Simulation summary

Compound; System; Theory; Remark; Et − EV (-1/-2, ML WSe2) [eV]
Se vacancy near the interface of amorphous HfO2 on monolayer WSe2; 1.6 Å into the monolayer WSe2 from interface 2, at a site bonded to 3 W; r2SCAN+rVV10; "one site in one model; one charge is only metastable; the same calculation in HSE06 missed its lab check"; 1.51